Computed values

hybrid DFT (HSE06) run on PbCd6O8 (space group No. 225), temperature: 300 finished: phonon thermal conductivity along c at 300 K from Boltzmann transport calculations with the HSE06 hybrid functional = 3.16 W/m-K
hybrid DFT (HSE06) run on MgGeTeO6 (space group P42nm), temperature: 300 finished: phonon thermal conductivity along c at 300 K from Boltzmann transport calculations with the HSE06 hybrid functional = 26.32 W/m-K